compound	system	theory	partial charge on W from IAO population analysis [e]	intrinsic atomic orbital charge on the glycolate ligand [e]	average net charge per OH⁻ ligand from IAO population analysis [e]	IAO charge on the oxo ligand [e]	q_IAO(H2O ligand) [e]	max q_IAO(H) [e]
[WO(C₂H₂O₃)(OH)₂(H₂O)](aq)	distorted octahedral, singlet, ligand bound by 1 alcohol O and 1 carboxyl O; ligand, in any protonation state: glycolate	ωB97M-V/SMD//B3LYP-D4 with no outer waters	2.12	-0.98	-0.33	-0.61	0.14	0.437